Simulation summary

Compound  Symmetry  System  Method  Remark  Result
wurtzite gallium mononitride  P6$_3$mc, hexagonal  F atom occupying a N lattice site (FN), charge +1, spin 1/2, about Cs symmetry, nucleus: Ga with 3 N at 1.90 to 1.91 Å and 1 F at 2.07 Å, 3.44 Å from the atom with the most spin, mean of 2 alike  r²SCAN on HSE06 geometries  this charge is never the stable one  e²qQ/h for ⁶⁹Ga 74.5 MHz; net unpaired spin inside the atomic Voronoi polyhedron 0.033 electrons
indium gallium zinc oxide (InGaZnO$_4$)  P2/m, monoclinic  Mn atom occupying a Ga lattice site (MnGa), Ga and Zn ordered in rows, charge 0, spin 2, about Cs symmetry, nucleus: Ga with 5 O at 1.87 to 2.18 Å, 3.33 Å from the atom with the most spin, mean of 2 alike  PBEsol on HSE06 geometries  -  e²qQ/h for ⁶⁹Ga 10.2 MHz; net unpaired spin inside the atomic Voronoi polyhedron 0.008 electrons
monoclinic gallium sesquioxide  -  Al–O defect pair ($\mathrm{Al_{Ga}}$–$\mathrm{O_{i}}$), charge -1, spin 1/2, on the Ga site with 6 O at a mean 2.00 Å, about C1 symmetry, nucleus: Ga with 5 O at 1.87 to 2.00 Å, 2.0 Å from the atom with the most spin  HSE06  this charge is never the stable one  e²qQ/h for ⁶⁹Ga -17.5 MHz; EFG asymmetry (V$_{xx}$ − V$_{yy}$)/V$_{zz}$ 0.84; net unpaired spin inside the atomic Voronoi polyhedron -0.009 electrons; s contribution to the site's PAW-sphere spin magnetisation -0.005 electrons; p-projected spin magnetization within the atom's PAW sphere -0.007 electrons